* TaPdGe (space group P6₃mc): PET-MAD-S 1.6 (machine-learned potential) (remark: without LO-TO splitting) highest zone-center phonon frequency 229 cm⁻¹
* CuSnSeS₂ (space group C2/m), on the lattice of PdSnSeS2: r²SCAN+rVV10 (remark: without LO-TO splitting) highest zone-center phonon frequency 365 cm⁻¹
* Ag₂CaCl₄ (space group C2/m): GGA-PBEsol (remark: without LO-TO splitting) highest zone-center phonon frequency 242 cm⁻¹
* BaMg₄Ga₂Si (space group P4/mmm): r²SCAN (remark: without LO-TO splitting) highest zone-center phonon frequency 282 cm⁻¹